Computed values

Ag7InP8N16 (P-4, #81) by r2SCANh => E_f -0.2 eV atom⁻¹